First-principles data

monoclinic HfO2, scandium on the hafnium site neighboring carbon on the oxygen site (Sc_Hf–C_O), charge +2, spin 1/2, on the O site with 3 Hf at a mean 2.08 Å, about C1 symmetry, nucleus: C with 2 O at 1.37 to 1.42 Å, 2 Hf at 2.29 to 2.44 Å and 1 Sc at 2.65 Å, part of the defect and with the most spin by r2SCAN on HSE06 geometries -> site spin magnetisation (Voronoi-cell integration) 0.532 electrons
4H-SiC in P63mc, hexagonal, interstitial hydrogen atom neighboring vanadium on the silicon site, 4H polytype, charge 0, spin 1, on the quasi-cubic site of Si, about Cs symmetry, nucleus: Si with 4 C at 1.84 to 1.89 Å, 3.12 Å from the atom with the most spin, mean of 2 alike by HSE06 -> site spin magnetisation (Voronoi-cell integration) 0.005 electrons, site-projected net spin of s character (PAW sphere) 0.001 electrons, local p-channel spin population (PAW-sphere projection) 0.002 electrons